First-principles data

KLaNb2O6 (P4/mmm) by PBE => density 5.731 g/cm³, mean distance to the nearest neighbour 2.182 Å, lattice constant a 4.070 Å, lattice constant c 8.042 Å, mean distance from the Nb site to its 6 nearest neighbours 2.032 Å
PbSnS2 (lead tin sulfide) (P4/mmm, tetragonal) by PBE => density 6.232 g/cm³, mean distance to the nearest neighbour 2.960 Å, lattice constant a 4.190 Å, lattice constant c 5.919 Å, mean distance from the S site to its 6 nearest neighbours 2.962 Å; vs measured: PbSnS2 (teallite, Pnma): density 6.5 g/cm³ (298 K, X-ray cell volume)
Sn2MgO3 (Cmme) by rev-vdW-DF2 => density 4.742 g/cm³, mean distance to the nearest neighbour 2.115 Å, lattice constant a 5.495 Å, lattice constant b 16.41 Å, lattice constant c 4.811 Å, mean distance from the Mg site to its 4 nearest neighbours 1.993 Å
Fe-Pd-Ni compound FePd2Ni3 (P4mm, tetragonal) by PBEsol => density 10.21 g/cm³, mean distance to the nearest neighbour 2.528 Å, lattice constant a 2.606 Å, lattice constant c 10.65 Å, mean distance from the Pd site to its 12 nearest neighbours 2.609 Å